DFT results

formula, space group, system, theory, result
orthorhombic palladium monogermanide, -, "neutral palladium vacancy defect, Pd-rich", r2SCAN, unrelaxed formation energy E_f 1.95 eV; change in net magnetisation 0.0 μ_B
hexagonal ZrRuAs, -, "neutral ruthenium vacancy defect, Ru-rich", r2SCAN, unrelaxed formation energy E_f 1.14 eV; change in net magnetisation 0.0 μ_B
Tc2MnBe16, R3m, "neutral Be vacancy, site 3a at 0 0 0.78, Be-rich", r2SCAN, unrelaxed formation energy E_f 1.73 eV; change in net magnetisation 0.4 μ_B
rhombohedral Sc5Hf3N8, "R-3m, #166", "neutral hafnium vacancy defect, Hf-rich", r2SCAN, unrelaxed formation energy E_f 5.81 eV; change in net magnetisation 0.0 μ_B
Y3Mg7Ru, P63/mmc, "neutral Mg vacancy, site 6h at 0.77 0.55 0.25, Mg-rich", r2SCAN, unrelaxed formation energy E_f 1.01 eV; change in net magnetisation 0.0 μ_B
rhombohedral Zr8C5N3, "R-3m, #166", "neutral carbon vacancy defect, site 3a at 0 0 0, C-rich", r2SCAN, unrelaxed formation energy E_f 2.01 eV; change in net magnetisation 0.0 μ_B
Cu3MgFe2O8, R-3m, "neutral Mg vacancy, Mg-rich", r2SCAN+U, unrelaxed formation energy E_f 7.81 eV; change in net magnetisation -2 μ_B
Mg14CdZnO16, P4/mmm, "neutral O vacancy, site 1a at 0 0 0, O-rich", r2SCAN, unrelaxed formation energy E_f 5.55 eV; change in net magnetisation 0.0 μ_B
ScRuP, P-62m, "neutral Sc vacancy, Sc-rich", r2SCAN, unrelaxed formation energy E_f 3.79 eV; change in net magnetisation 0.0 μ_B
tetragonal Tb2Au2In, "P4/mbm, #127", "neutral gold vacancy defect, Au-rich", r2SCAN, unrelaxed formation energy E_f 1.93 eV
cubic IrSn2, "Fm-3m, #225", "neutral iridium vacancy defect, Ir-rich", r2SCAN, unrelaxed formation energy E_f 1.56 eV; change in net magnetisation 0.0 μ_B
HfZr4N, C2/c, "neutral Hf vacancy, Hf-rich", r2SCAN, unrelaxed formation energy E_f 3.02 eV
monoclinic zirconium tritelluride (ZrTe3), "P2_1/m, #11", "neutral tellurium vacancy defect, site 2e at 0.07 0.25 0.83, Te-rich", r2SCAN+rVV10, unrelaxed formation energy E_f 1.24 eV; change in net magnetisation 0.0 μ_B
β-silicon triboride, -, "neutral boron vacancy defect, site 8h at 0 0.07 0.28, B-rich", r2SCAN, unrelaxed formation energy E_f 5.06 eV; change in net magnetisation 1 μ_B
tetragonal NbIr, "P4/mmm, #123", "neutral niobium vacancy defect, Nb-rich", r2SCAN, unrelaxed formation energy E_f 3.39 eV; change in net magnetisation 0.0 μ_B
orthorhombic Sr3LaCu2O8, "Amm2, #38", "neutral strontium vacancy defect, site 2b at 0.5 0 0.5, Sr-rich", r2SCAN, unrelaxed formation energy E_f 9.55 eV; change in net magnetisation 0.0 μ_B
RuGa3, P42/mnm, "neutral Ga vacancy, site 4c at 0 0.5 0, Ga-rich", r2SCAN, unrelaxed formation energy E_f 2.94 eV; change in net magnetisation 1 μ_B
alpha-germanium selenide, -, "neutral selenium vacancy defect, Se-rich", r2SCAN+rVV10, unrelaxed formation energy E_f 2.90 eV; change in net magnetisation 0.0 μ_B
tetragonal CuIn2PSe2, "I-4m2, #119", "neutral copper vacancy defect, Cu-rich", r2SCAN+rVV10, unrelaxed formation energy E_f 0.52 eV
Fe3Al, Fm-3m, "neutral Fe vacancy, site 8c at 0.25 0.25 0.25, Fe-rich", r2SCAN, unrelaxed formation energy E_f 1.45 eV; change in net magnetisation -1.8 μ_B
orthorhombic Sc5Al2Te2, "Cmce, #64", "neutral aluminum vacancy defect, Al-rich", r2SCAN, unrelaxed formation energy E_f 2.63 eV; change in net magnetisation 4 μ_B
orthorhombic TaRuSi, "Ima2, #46", "neutral silicon vacancy defect, site 4b at 0.25 0.03 0.58, Si-rich", r2SCAN, unrelaxed formation energy E_f 3.09 eV; change in net magnetisation 0.0 μ_B
InO, I4/mmm, "neutral O vacancy, O-rich", r2SCAN, unrelaxed formation energy E_f 4.43 eV; change in net magnetisation 0.0 μ_B
orthorhombic Ba3Al2Si2, "Immm, #71", "neutral silicon vacancy defect, Si-rich", r2SCAN, unrelaxed formation energy E_f 2.38 eV